* Al–N bond cleavage in Al(OH)2(H2O)-NHAl(OH)2(H2O) (a cluster model of AlN) by HBr in aqueous solution, with 3 additional explicit waters, etchant as a preformed complex at 1 M, direct adduct-free alternative to the lowest pathway located: r2SCAN-D4/SMD//B3LYP-D4 (remark: this method missed its lab check; the metal has fewer neighbors than in many solids, so may react far more easily than its film; the metal may hold too few waters; ωB97M-V's barriers on metals are below measured ones; forms with a further bridge, which can be much lower, were left out) ΔG‡ at 25 °C (maximum rise in G from the reactants or any prior minimum) 76.0 kJ/mol
* Si–Ge oxidation by HOCl(aq) in SiGe modeled as the SiH2(GeH3)-GeH3 cluster, extra explicit H2O: 3, etchant: 1 mol/L, mechanism: one-step oxidation: PBE0-D3(BJ)/SMD//B3LYP-D4 (remark: this method missed its lab check; only the oxidant's O transfer was searched, and its Cl transfer may be much faster; ωB97M-V's barriers for Ge and SiGe are far above those from measured etch rates) ΔG‡ at 25 °C (maximum rise in G from the reactants or any prior minimum) 89.1 kJ/mol, log₁₀(k_TST/s⁻¹) per bond (25 °C, [etchant] = 1 M) -2.8
* Ta–O bond cleavage in TaO(OH)2-OTaO(OH)2 (a cluster model of Ta2O5) by HF in aqueous solution, 6 extra explicit H2O, [etchant] = 1 M, incoming ligand coordinates to the metal first: PBE0-D3(BJ)/SMD//B3LYP-D4 (remark: this method missed its lab check; the metal has fewer neighbors than in many solids, so may react far more easily than its film; the metal may hold too few waters; ωB97M-V's barriers on metals are below measured ones; forms with a further bridge, which can be much lower, were left out) ΔG‡ at 25 °C (maximum rise in G from the reactants or any prior minimum) 57.1 kJ/mol, log₁₀(k_TST/s⁻¹) per bond (25 °C, [etchant] = 1 M) 2.8
* wet-chemical Si-H bond oxidation by aqueous H2O2 in a SiH(GeH3)(OH)-H cluster representing SiGe, multistep oxidation in 1 M etchant with 3 extra explicit solvent waters: ωB97M-V/SMD//B3LYP-D4 (remark: this method missed its lab check) ΔG‡ at 25 °C (maximum rise in G from the reactants or any prior minimum) 127.3 kJ/mol, log₁₀(k_TST/s⁻¹) per bond (25 °C, [etchant] = 1 M) -9.5, log k2 (Eyring, per bond, k2 in M⁻¹ s⁻¹, 25 °C, infinite dilution) -9.5
* oxidation of the Ga–P bond in the GaP cluster model Ga(OH)2(H2O)-PH2 by HO2⁻ in water, 3 additional explicit water molecules, 1 M etchant, stepwise oxidation, alternative to the lowest pathway found: LC-ωPBE-D3(BJ)/SMD//B3LYP-D4 (remark: this method missed its lab check; the metal has fewer neighbors than in many solids, so may react far more easily than its film; the metal may hold too few waters; ωB97M-V's barriers on metals are below measured ones) ΔG‡ at 25 °C (maximum rise in G from the reactants or any prior minimum) 145.7 kJ/mol
* rupture of the Si–N linkage of Si(OH)3-NHSi(OH)3, a molecular model of silicon nitride, by HF together with HCl in aqueous medium, explicit solvation by 3 extra waters, 1 molar etchant in preassociated form, associative channel: ωB97M-V/SMD//B3LYP-D4 (remark: this method missed its lab check; ωB97M-V's Si-N barriers are far below those from measured etch rates) ΔG‡ at 25 °C (maximum rise in G from the reactants or any prior minimum) 14.8 kJ/mol, log10 of the per-bond transition state theory rate in s⁻¹ at 25 °C with 1 M preformed etchant complex 10.2
* the aqueous cleavage of the Si-N bond of SiF3-N(SiH3)2 (a cluster model of silicon nitride) by acetic acid, 3 further explicit waters, etchant at 1 mol/L, associative path: ωB97M-V/SMD//B3LYP-D4 (remark: this method missed its lab check; another of the molecules may react from a side branch more easily; ωB97M-V's Si-N barriers are far below those from measured etch rates) ΔG‡ at 25 °C (maximum rise in G from the reactants or any prior minimum) 47.1 kJ/mol, log₁₀(k_TST/s⁻¹) per bond (25 °C, [etchant] = 1 M) 4.5, log k2 (Eyring, per bond, k2 in M⁻¹ s⁻¹, 25 °C, infinite dilution) 4.5
* Sc–O bond cleavage in Sc(OH)F(H2O)-OSc(OH)2(H2O) (a cluster model of Sc2O3) by HCl in aqueous solution, 3 additional explicit water molecules, 1 M pre-associated etchant, alternative to the lowest pathway found, incoming group binds to the metal first: PBE0-D3(BJ)/SMD//B3LYP-D4 (remark: this method missed its lab check; the metal has fewer neighbors than in many solids, so may react far more easily than its film; the metal may hold too few waters; ωB97M-V's barriers on metals are below measured ones; forms with a further bridge, which can be much lower, were left out) ΔG‡ at 25 °C (maximum rise in G from the reactants or any prior minimum) 49.3 kJ/mol
* Ge–Si bond cleavage in GeH2(SiH3)-SiH3 (a cluster model of SiGe) by OH⁻ in aqueous solution, direct mechanism with no adduct intermediate, 2 additional explicit waters, etchant concentration 1 mol/L: PBE0-D3(BJ)/SMD//B3LYP-D4 (remark: this method missed its lab check; ωB97M-V's barriers for Ge and SiGe are far above those from measured etch rates) ΔG‡ at 25 °C (maximum rise in G from the reactants or any prior minimum) 102.8 kJ/mol, log₁₀(k_TST/s⁻¹) per bond (25 °C, [etchant] = 1 M) -5.2
* aqueous cleavage of the Si-Ge bond of Si(OH)-Ge at a corner of a ten-atom cage cut from silicon and capped with H, as on a (111) face, with Si elsewhere (a cluster model of SiGe) by OH⁻, 3 added explicit waters, c(etchant) = 1 mol/L, associative path instead of the lowest path located: PBE0-D3(BJ)/SMD//B3LYP-D4 (remark: this method missed its lab check; ωB97M-V's barriers for Ge and SiGe are far above those from measured etch rates) ΔG‡ at 25 °C (maximum rise in G from the reactants or any prior minimum) 68.7 kJ/mol
* aqueous cleavage of the Ge-O bond of Ge(GeH3)2(OH)-OGeH3 (a cluster model of germanium's native oxide) by water, 3 additional explicit water molecules, pure water, direct pathway without an adduct: ωB97M-V/C-PCM//B3LYP-D4 (remark: this method missed its lab check) ΔG‡ at 25 °C (maximum rise in G from the reactants or any prior minimum) 97.6 kJ/mol, log10 k (Eyring, per bond, k in s⁻¹, 25 °C, pure water) -4.3
* hydrolysis of the silicon-oxygen (Si-O) bond of the SiO2 model cluster Si(OSiH3)3-OH in water, promoted by ethanoic acid, 3 added explicit waters, c(etchant) = 1 mol/L, associative path instead of the lowest path located: ωB97M-V/C-PCM//B3LYP-D4 (remark: this method missed its lab check) ΔG‡ at 25 °C (maximum rise in G from the reactants or any prior minimum) 82.4 kJ/mol
* the aqueous cleavage of the Si-P bond of SiH2(OH)-PH2 (a cluster model of phosphorus-doped silicon) by water (helped by NH3), 3 further explicit waters, etchant at 1 mol/L, associative path: ωB97M-V/SMD//B3LYP-D4 (remark: this method missed its lab check) ΔG‡ at 25 °C (maximum rise in G from the reactants or any prior minimum) 52.0 kJ/mol, log₁₀(k_TST/s⁻¹) per bond (25 °C, [etchant] = 1 M) 3.7, log k2 (Eyring, per bond, k2 in M⁻¹ s⁻¹, 25 °C, infinite dilution) 3.7
* aqueous oxidation of the Si-H bond of Si(OH)3-H by peracetic acid with HF, stepwise oxidation, alternative to the lowest path found, 3 added explicit waters, 1 M preassembled etchant: LC-ωPBE-D3(BJ)/SMD//B3LYP-D4 (remark: this method missed its lab check) ΔG‡ at 25 °C (maximum rise in G from the reactants or any prior minimum) 118.6 kJ/mol
* Si-Si bond cleavage in SiF3-SiH2OH (a cluster model of silicon) by F⁻ in aqueous solution, 3 added explicit waters, c(etchant) = 1 mol/L, associative path instead of the lowest path located: DLPNO-CCSD(T)/CBS//B3LYP-D4 plus ωB97M-V/SMD solvation (remark: this method missed its lab check) ΔG‡ at 25 °C (maximum rise in G from the reactants or any prior minimum) 94.3 kJ/mol
* water attack that cleaves the Ta–N bond of the oxidized tantalum nitride surface model TaO(OH)2-NHTaO(OH)2 in an aqueous medium, hydrolysis in pure H₂O, 3 explicit waters in addition to the reactants: PBE0-D3(BJ)/SMD//B3LYP-D4 (remark: this method missed its lab check; the metal has fewer neighbors than in many solids, so may react far more easily than its film; the metal may hold too few waters; ωB97M-V's barriers on metals are below measured ones; forms with a further bridge, which can be much lower, were left out) ΔG‡ at 25 °C (maximum rise in G from the reactants or any prior minimum) 39.8 kJ/mol, log10 k (Eyring, per bond, k in s⁻¹, 25 °C, pure water) 5.8
* aqueous cleavage of the Si-H bond in SiH2(NH2)-H (cluster model of H-rich nitride or polysilazane) by OH⁻, associative pathway, 3 additional explicit waters, etchant concentration 1 mol/L: LC-ωPBE-D3(BJ)/SMD//B3LYP-D4 (remark: this method missed its lab check) ΔG‡ at 25 °C (maximum rise in G from the reactants or any prior minimum) 49.2 kJ/mol, log₁₀(k_TST/s⁻¹) per bond (25 °C, [etchant] = 1 M) 4.2
* the aqueous cleavage of the Si-C bond of SiF3-C6H5 (a cluster model of a low-k film, as made or after a plasma) by acid hydrolysis with H3O⁺, 3 further explicit waters, etchant at 1 mol/L, an alternative to the lowest path found, associative path: PBE0-D3(BJ)/SMD//B3LYP-D4 (remark: this method missed its lab check; probably too high, as the hydronium must stay beside the bond) ΔG‡ at 25 °C (maximum rise in G from the reactants or any prior minimum) 146.7 kJ/mol
* Si(OH)3–CH3 + OH⁻(aq) (Si–C cleavage, low-k SiCOH cluster model), associative pathway, 2 additional explicit waters, etchant concentration 1 mol/L: r2SCAN-D4/SMD//B3LYP-D4 (remark: this method missed its lab check; B3LYP-D4 and ωB97M-V disagree, so the saddle may be misplaced) ΔG‡ at 25 °C (maximum rise in G from the reactants or any prior minimum) 126.9 kJ/mol, log₁₀(k_TST/s⁻¹) per bond (25 °C, [etchant] = 1 M) -9.4
* the aqueous cleavage of the Si-O bond of Si(CH3)(OH)2-OSiH3 (a cluster model of a low-k organosilicate) by OH⁻, 4 further explicit waters, etchant at 1 mol/L, associative path: ωB97M-V/SMD//B3LYP-D4 (remark: this method missed its lab check) ΔG‡ at 25 °C (maximum rise in G from the reactants or any prior minimum) 63.0 kJ/mol, log₁₀(k_TST/s⁻¹) per bond (25 °C, [etchant] = 1 M) 1.8, log k2 (Eyring, per bond, k2 in M⁻¹ s⁻¹, 25 °C, infinite dilution) 4.3
* aqueous cleavage of the Si-Si bond of SiH2-SiH2 in the ring SiH2(SiH2)4 (a cluster model of amorphous silicon) by water, 3 additional explicit water molecules, pure water, direct pathway without an adduct: LC-ωPBE-D3(BJ)/SMD//B3LYP-D4 (remark: this method missed its lab check) ΔG‡ at 25 °C (maximum rise in G from the reactants or any prior minimum) 125.3 kJ/mol, log10 k (Eyring, per bond, k in s⁻¹, 25 °C, pure water) -9.2
* the aqueous cleavage of the Si-N bond of Si(OH)3-NHSi(NH2)3 (a cluster model of silicon nitride) by F⁻, 3 further explicit waters, etchant at 1 mol/L, associative path: ωB97M-V/C-PCM//B3LYP-D4 (remark: this method missed its lab check; ωB97M-V's Si-N barriers are far below those from measured etch rates) ΔG‡ at 25 °C (maximum rise in G from the reactants or any prior minimum) 70.1 kJ/mol, log₁₀(k_TST/s⁻¹) per bond (25 °C, [etchant] = 1 M) 0.5
* aqueous Si–N hydrolysis of the Si(NH2)2(OH)-NHSiH3 cluster model of SiN_x with water as the attacking species, associative mechanism, in pure water, 6 extra water molecules treated explicitly: ωB97M-V/C-PCM//B3LYP-D4 (remark: this method missed its lab check; ωB97M-V's Si-N barriers are far below those from measured etch rates) ΔG‡ at 25 °C (maximum rise in G from the reactants or any prior minimum) 57.7 kJ/mol, log10 k (Eyring, per bond, k in s⁻¹, 25 °C, pure water) 2.7
* aqueous acid attack by H3O⁺ on cluster-modeled Y2O3 (Y(OH)F(H2O)-OY(OH)2(H2O)) with hydrolytic Y-O bond rupture, hydrolysis in 1 M etchant with 3 extra explicit solvent waters: r2SCAN-D4/SMD//B3LYP-D4 (remark: this method missed its lab check; the metal has fewer neighbors than in many solids, so may react far more easily than its film; the metal may hold too few waters; ωB97M-V's barriers on metals are below measured ones; forms with a further bridge, which can be much lower, were left out) ΔG‡ at 25 °C (maximum rise in G from the reactants or any prior minimum) 42.9 kJ/mol, log₁₀(k_TST/s⁻¹) per bond (25 °C, [etchant] = 1 M) 5.3